Bi$_{4}$Se$_{7}$Si [P$\bar{3}$m1] by BEEF-vdW → elastic constant C$_{33}$ 18.20 GPa, elastic constant C$_{44}$ 6.45 GPa, Poisson's ratio (Voigt–Reuss–Hill average) 0.240